Calculated properties

When cubic ScPb₂TaO₆ in Fm-3m is calculated with LDA, the calculated lowest direct bandgap is 2.488 eV.
We ran PBEsol on Co6 Mn1 Pt1 in P4/mmm (ε_biax = -0.75% in the (100) plane) and found that its mean density of states in a window of roughly ±0.2 eV centred on EF is 1.569 states/eV per atom, its near-EF spin polarization is -13.62 %, its largest local magnetic moment (spin contribution) is 1.434 Bohr magnetons, its strain energy per atom is 1.200 meV atom⁻¹ and its mean in-plane normal stress in the tension-positive convention is -1.936 GPa.
We ran PBEsol on Hg3 S1 Te2 in P3m1 and found that its compression modulus is 44 GPa.
We ran rSCAN on ordered Mg₀.₃₇₅Zn₀.₂₅Cd₀.₃₇₅S in Pm and found that its calculated lowest direct bandgap is 2.398 eV.